DFT results

Task: estimate the rev-vdW-DF2 result for the band of the Ru-C stretch of C bonded to O and Ru (2 modes per cell) at the reacting site after the step W(CO)5* → W(CO)4* + CO* (earlier: W(CO)6 dissociates at its bond to CO) on bare ruthenium (0001) substrate (1.0 nm² cell) (remark: not checked against measurements; the product may have lower forms).
Answer: infrared band strength per cell for out-of-plane polarisation 2.3 km/mol

Task: estimate the r2SCAN+rVV10 result for the band of the Si-H stretch of SiH bonded to three Si (one mode per cell) at the reacting site before the step Si-H* + SiPh(OMe)3 → Si-SiPh(OMe)2* + MeOH on hydrogen-terminated silicon (100)-(2×1) with one hydrogen atom at each end of every dimer (1.2 nm² cell) (remark: not checked against measurements).
Answer: infrared band strength per cell for out-of-plane polarisation 18 km/mol